DFT results

amorphous In-Ga oxide (In:Ga = 1:2), Ga atom (bonded to 4 O at 1.79 to 1.89 Å), defect-free, quenched sample 8 by r²SCAN with semicore states (remark: such values missed their lab check; a learned potential made the glass) -> ⁷¹Ga quadrupolar coupling constant C_Q -15.8 MHz
a-InGaZnO (In:Ga:Zn = 1:3:2), Ga atom (bonded to 5 O; 3.18 Å from the defect) at an O vacancy with one H 3.8 Å away (charge -1; as H on metal; the missing O was bonded to 3 Ga; the metals nearest to the vacant site are Ga at 1.4 Å, In at 2.1 Å, Zn at 2.4 Å, Ga at 3.3 Å and Ga at 3.4 Å) by r²SCAN (remark: such values missed their lab check; a learned potential made the glass; metals trap two of the electrons, and in HSE06 such forms are almost never as stable as charge +1) -> ⁷¹Ga quadrupolar coupling constant C_Q 20.3 MHz, η (EFG) 0.59
amorphous In-Ga oxide (In:Ga = 1:1), Ga atom (bonded to 4 O; to 5 O without the defect; 2.38 Å from the defect) at an O vacancy holding one H (charge +1; as H on metal; the missing O was bonded to 1 In and 2 Ga; nearest metals Ga at 1.9 Å, In at 2.2 Å, Ga at 2.4 Å, Ga at 2.9 Å and Ga at 3.5 Å) by HSE06 on r²SCAN geometries (remark: such values missed their lab check; a learned potential made the glass) -> ⁷¹Ga quadrupolar coupling constant C_Q -32.3 MHz
amorphous Ga-Zn-O with Ga:Zn = 2:1, Ga atom (neighbours O at 1.83, 1.84, 1.85 and 1.88 Å; nearest metal Zn at 3.09 Å; 2.07 Å from the defect) at an O vacancy (charge +2; the missing O was bonded to 3 Ga; nearest metals Ga at 2.1 Å, Ga at 2.1 Å, Ga at 2.6 Å, Ga at 2.8 Å and Zn at 2.9 Å) by r²SCAN (remark: such values missed their lab check; a learned potential made the glass) -> ⁷¹Ga quadrupolar coupling constant C_Q 16.5 MHz, η (EFG) 0.53
a-InGaZnO (In:Ga:Zn = 3:2:1), Ga atom (bonded to 4 O; 3.48 Å from the defect) at an O vacancy holding one H (charge -1; as H on metal; the missing O was bonded to 4 In; nearest metals In at 1.9 Å, In at 2.1 Å, In at 2.4 Å, In at 2.9 Å and Ga at 3.5 Å) by r²SCAN (remark: such values missed their lab check; a learned potential made the glass; it may ionize in a larger cell; metals trap two of the electrons, and in HSE06 such forms are almost never as stable as charge +1) -> ⁷¹Ga quadrupolar coupling constant C_Q 21.8 MHz, η (EFG) 0.74
Ga$_2$O$_3$ in the amorphous phase, Ga atom (bonded to 5 O; 3.41 Å from the defect) at interstitial H (charge -1; as a hydroxyl; nearest metals Ga at 2.4 Å, Ga at 2.5 Å, Ga at 2.6 Å, Ga at 2.6 Å and Ga at 2.9 Å) by HSE06 on r²SCAN geometries (remark: such values missed their lab check; a learned potential made the glass; metals trap two of the electrons; includes a lasting rearrangement of the glass; the sign means little, as η is near 1) -> ⁷¹Ga quadrupolar coupling constant C_Q -16.0 MHz
amorphous Ga-Zn-O with Ga:Zn = 1:5, Ga atom (bonded to 4 O; 3.54 Å from the defect) at an O vacancy (charge +2; the missing O was bonded to 4 Zn; nearest metals Zn at 2.0 Å, Zn at 2.2 Å, Zn at 2.6 Å, Zn at 2.9 Å and Zn at 3.3 Å) by HSE06 on r²SCAN geometries (remark: such values missed their lab check; a learned potential made the glass) -> ⁷¹Ga quadrupolar coupling constant C_Q -15.9 MHz
amorphous Ga-Zn-O with Ga:Zn = 1:1, Ga atom (bonded to 4 O; 2.36 Å from the defect) at an O vacancy holding two H (charge +2; as one H on metal and a hydroxyl; the missing O was bonded to 2 Ga and 1 Zn; nearest metals Zn at 1.7 Å, Ga at 1.8 Å, Ga at 3.0 Å, Ga at 3.1 Å and Ga at 3.6 Å) by HSE06 on r²SCAN geometries (remark: such values missed their lab check; a learned potential made the glass; includes a lasting rearrangement of the glass) -> ⁷¹Ga quadrupolar coupling constant C_Q 19.0 MHz
amorphous In-Ga-O with In:Ga = 2:1, Ga atom (bonded to 5 O; 2.95 Å from the defect) at interstitial H (charge -1; as H on metal; nearest metals In at 2.0 Å, In at 2.0 Å, Ga at 3.0 Å, Ga at 3.2 Å and In at 3.5 Å) by r²SCAN (remark: such values missed their lab check; a learned potential made the glass; usually not the lowest form at this charge; includes a lasting rearrangement of the glass) -> ⁷¹Ga quadrupolar coupling constant C_Q -28.2 MHz, η (EFG) 0.18
amorphous In-Ga oxide (In:Ga = 3:1), Ga atom (bonded to 4 O at 1.83 to 1.87 Å), defect-free, quenched sample 6 by LAK on r²SCAN geometries (remark: such values missed their lab check; a learned potential made the glass) -> ⁷¹Ga quadrupolar coupling constant C_Q -14.3 MHz
amorphous Ga-Zn-O with Ga:Zn = 1:2, Ga atom (neighbours O at 1.87, 1.90, 2.04 and 2.04 Å; H at 1.66 Å; nearest metal Zn at 2.96 Å; 1.66 Å from the defect) at interstitial H (charge -1; as H on metal; nearest metals Ga at 1.7 Å, Zn at 1.7 Å, Ga at 2.6 Å, Zn at 2.9 Å and Zn at 3.3 Å) by r²SCAN (remark: such values missed their lab check; a learned potential made the glass; usually not the lowest form at this charge) -> ⁷¹Ga quadrupolar coupling constant C_Q -7.1 MHz, η (EFG) 0.60
amorphous In-Ga-O with In:Ga = 1:5, Ga atom (neighbours O at 1.78, 1.82, 1.89 and 1.94 Å; nearest metal Ga at 2.66 Å; 3.71 Å from the defect) at an O vacancy (charge +2; the missing O was bonded to 2 In and 2 Ga; nearest metals Ga at 1.7 Å, Ga at 2.2 Å, In at 2.5 Å, In at 2.9 Å and Ga at 3.1 Å) by LAK on r²SCAN geometries (remark: such values missed their lab check; a learned potential made the glass; includes a lasting rearrangement of the glass) -> ⁷¹Ga quadrupolar coupling constant C_Q -25.5 MHz, η (EFG) 0.84
amorphous Ga-Zn-O with Ga:Zn = 5:1, Ga atom (bonded to 4 O; 2.75 Å from the defect) (the higher in coupling of 2 such) at interstitial H (charge -1; as a hydroxyl; nearest metals Zn at 2.2 Å, Ga at 2.6 Å, Ga at 2.7 Å, Ga at 2.8 Å and Ga at 2.9 Å) by HSE06 on r²SCAN geometries (remark: such values missed their lab check; a learned potential made the glass; metals trap two of the electrons; includes a lasting rearrangement of the glass) -> ⁷¹Ga quadrupolar coupling constant C_Q 19.2 MHz
a-InGaZnO (In:Ga:Zn = 2:3:1), Ga atom (bonded to 4 O at 1.86 to 1.90 Å), defect-free, quenched sample 3 by LAK on r²SCAN geometries (remark: such values missed their lab check; a learned potential made the glass) -> ⁷¹Ga quadrupolar coupling constant C_Q -11.7 MHz
amorphous In-Ga-Zn oxide (In:Ga:Zn = 1:1:2), Ga atom (bonded to 4 O; 2.67 Å from the defect) at interstitial H (charge +1; as a hydroxyl; nearest metals Ga at 2.5 Å, Zn at 2.6 Å, Ga at 2.7 Å, In at 2.7 Å and In at 2.8 Å) by r²SCAN (remark: such values missed their lab check; a learned potential made the glass; includes a lasting rearrangement of the glass) -> ⁷¹Ga quadrupolar coupling constant C_Q 16.1 MHz, η (EFG) 0.76
amorphous In-Ga-Zn oxide (In:Ga:Zn = 1:4:1), Ga atom (bonded to 4 O; 2.32 Å from the defect) at interstitial H (charge +1; as a hydroxyl; nearest metals Ga at 2.3 Å, Ga at 2.6 Å, In at 2.7 Å, Zn at 3.0 Å and Ga at 3.2 Å) by LAK on r²SCAN geometries (remark: such values missed their lab check; a learned potential made the glass) -> ⁷¹Ga quadrupolar coupling constant C_Q -10.6 MHz
a-InGaZnO$_4$ (cooling rate 3 K/ps), Ga atom (neighbours O at 1.82, 1.84, 1.88 and 1.89 Å; nearest metal Zn at 3.11 Å; 2.24 Å from the defect) at interstitial H (charge +1; as a hydroxyl; nearest metals Ga at 2.2 Å, Zn at 2.4 Å, Zn at 2.4 Å, Zn at 2.5 Å and In at 2.7 Å) by HSE06 on r²SCAN geometries (remark: such values missed their lab check; a learned potential made the glass) -> ⁷¹Ga quadrupolar coupling constant C_Q 17.0 MHz, η (EFG) 0.40
a-InGaZnO (In:Ga:Zn = 1:2:1), Ga atom (bonded to 4 O; 3.50 Å from the defect) at an O vacancy (charge +2; the missing O was bonded to 1 In and 2 Zn; nearest metals Zn at 2.0 Å, In at 2.0 Å, Zn at 2.1 Å, Ga at 3.5 Å and In at 3.7 Å) by HSE06 on r²SCAN geometries (remark: such values missed their lab check; a learned potential made the glass; includes a lasting rearrangement of the glass; the sign means little, as η is near 1) -> ⁷¹Ga quadrupolar coupling constant C_Q 19.6 MHz
a-InGaZnO (In:Ga:Zn = 1:3:6), Ga atom (with a share of the trapped electrons; neighbours O at 1.86, 1.87 and 1.88 Å; nearest metal Zn at 2.58 Å; 1.71 Å from the defect) at an O vacancy with one H 2.9 Å away (charge -1; as H on metal; the missing O was bonded to 1 Ga and 3 Zn; the metals nearest to the vacant site are Zn at 1.7 Å, Ga at 1.7 Å, Zn at 1.7 Å, Zn at 2.6 Å and Zn at 2.9 Å) by LAK on r²SCAN geometries (remark: such values missed their lab check; a learned potential made the glass; metals trap two of the electrons, and in HSE06 such forms are almost never as stable as charge +1) -> ⁷¹Ga quadrupolar coupling constant C_Q -9.0 MHz, η (EFG) 0.45
a-InGaZnO (In:Ga:Zn = 3:1:2), Ga atom (bonded to 4 O; 3.42 Å from the defect) at an O vacancy holding one H (charge +1; as H on metal; the missing O was bonded to 1 In and 2 Zn; nearest metals Zn at 1.9 Å, Zn at 2.0 Å, In at 2.1 Å, In at 3.3 Å and Ga at 3.4 Å) by HSE06 on r²SCAN geometries (remark: such values missed their lab check; a learned potential made the glass) -> ⁷¹Ga quadrupolar coupling constant C_Q 22.0 MHz